Simulation summary

crystal & space group & theory & atomic volume [A^3/atom] \\
\hline
BaHfP2O8 & C2/m, #12 & MACE-MPA-0 (machine-learned potential) & 15.5 \\
Bi2S2Te & R-3m, #166 & MACE-MPA-0+D3(BJ) (machine-learned potential) & 28.6 \\